| compound | theory | remark | result |
|---|---|---|---|
| F-43m CdTe(110) on C2/c GdNbO4(110) | r2SCAN+rVV10 | - | work of separation 0.445 J/m²; shortest distance across 2.29 Å; interface dipole 1.30 eV |
| Li2O(111)/NiFe2O4(011) [spinel (111)] interface | r2SCAN+rVV10 | - | work of separation 1.06 J/m²; shortest distance across 1.80 Å; interface dipole -2.35 eV |
| Im-3m Li(110) on I4/mcm Zr2Si(211), fit 3 | r2SCAN+rVV10 | - | work of separation 1.75 J/m²; shortest distance across 2.52 Å; contact potential -0.885 eV |
| P4/mmm K2PtCl4(111) on Fm-3m MgSe(100) | r2SCAN+rVV10 | - | work of separation 0.255 J/m²; shortest distance across 2.50 Å; interface dipole -0.465 eV |
| Fm-3m Rh(100) on Pnma CaSnO3(100) | r2SCAN+rVV10 | this method failed a lab check: work of separation | work of separation 2.41 J/m² |
| Fe2B(001)/ZrN(100) interface | r2SCAN+rVV10 | - | work of separation 2.88 J/m²; shortest distance across 1.53 Å; contact potential 3.35 eV |
| Cu3NbSe4(110)/Li2S(110) interface | r2SCAN+rVV10 | - | work of separation 0.783 J/m²; shortest distance across 2.19 Å; interface dipole 0.427 eV |
| P63/mmc MoTe2(0001) on Fd-3m ZnGa2O4(111) | r2SCAN+rVV10 | - | work of separation 0.775 J/m²; shortest distance across 2.87 Å; interface dipole -0.729 eV |
| YIr2(110)/InGaSb2(100) [zincblende (110)] interface | r2SCAN+rVV10 | this method failed a lab check: work of separation | work of separation 2.61 J/m² |
| Fm-3m CaTe(100) on Fd-3m Ag2MoO4(110), fit 2 | r2SCAN+rVV10 | - | work of separation 1.01 J/m²; shortest distance across 2.28 Å; interface dipole -1.12 eV |
| I4/mmm SrO2(001) on Fm-3m PbF2(111) | r2SCAN+rVV10 | - | work of separation 0.624 J/m²; shortest distance across 2.56 Å; interface dipole -0.0867 eV |
| Au(111)/orthorhombic perovskite-type LaScO3(100) stack | r2SCAN+rVV10 | this method failed a lab check: a work of adhesion's change between two substrates | work of separation 0.930 J/m²; work of adhesion (at most twice the metal's surface energy) 0.932 J/m²; contact angle 104 degrees |
| HgCdTe2(001) [zincblende (100)]/CdZnTe2(001) [zincblende (100)] interface, fit 2 | r2SCAN+rVV10 | - | work of separation 0.715 J/m²; shortest distance across 2.63 Å; interface dipole -0.0784 eV |
| Fm-3m PbS(110) on F-43m CdS(110), fit 2 | r2SCAN+rVV10 | - | work of separation 0.900 J/m²; shortest distance across 2.57 Å; interface dipole -0.706 eV |
| rock-salt NbN(100)/rhombohedral BaTiO3(11-20) interface | r2SCAN+rVV10 | this method failed a lab check: work of separation | work of separation 1.50 J/m² |
| ZrS2(0001)/SnTe(100) interface | r2SCAN+rVV10 | - | work of separation 0.376 J/m²; shortest distance across 3.26 Å; interface dipole 1.02 eV |
| Cr5B3(001)/IrGe(001) interface | r2SCAN+rVV10 | - | work of separation 4.35 J/m²; shortest distance across 2.08 Å; contact potential 0.173 eV |
| AlWO4(20-1)/Ge(110) interface | r2SCAN+rVV10 | - | work of separation 1.12 J/m²; shortest distance across 1.95 Å; interface dipole 1.14 eV |
| Zr5Si3(10-10)/FeCo(110) interface | r2SCAN+rVV10 | - | work of separation 4.19 J/m²; shortest distance across 2.42 Å; contact potential -0.592 eV |
| NiAl(110)/ZrSi2(021) interface | r2SCAN+rVV10 | - | work of separation 2.82 J/m²; shortest distance across 2.14 Å; contact potential -0.00127 eV |
| Nb(111)/Lu2SiO5(11-1) interface | r2SCAN+rVV10 | this method failed a lab check: work of separation | work of separation 1.87 J/m² |
| Fm-3m NaF(100) on F-43m GaN(110), fit 2 | r2SCAN+rVV10 | - | work of separation 0.484 J/m²; shortest distance across 1.97 Å; interface dipole -1.64 eV |
| Na2S(110)/Si(110) interface, fit 3 | r2SCAN+rVV10 | - | work of separation 1.10 J/m²; shortest distance across 2.23 Å; interface dipole -1.92 eV |
| Ti5Si3(0001)/Nb3Au(111) interface | r2SCAN+rVV10 | - | work of separation 4.50 J/m²; shortest distance across 2.52 Å; contact potential 0.425 eV |